## monoclinic CuPaSe4Tl (P21/m)
r²SCAN+rVV10 results
average partial charge on thallium by Bader partitioning: 0.62 e
average partial charge on copper by Bader partitioning: 0.36 e
average partial charge on protactinium by Bader partitioning: 2.11 e
average partial charge on selenium by Bader partitioning: -0.77 e